Task: estimate the DFT-r2SCAN result for Ag5Ba2Zn3 [P-4m2, No. 115].
Answer: bulk modulus K 52 GPa

Q: What does DFT-r2SCAN give for RhSc3Si3 [C2/m, No. 12]?
A: The bulk modulus K is 122 GPa.

Task: estimate the DFT-r2SCAN result for InZn3Zr4 [P4/mmm, No. 123].
Answer: bulk modulus K 109 GPa

Task: estimate the DFT-r2SCAN result for BaNiZn2 [Cmcm, No. 63].
Answer: bulk modulus K 50 GPa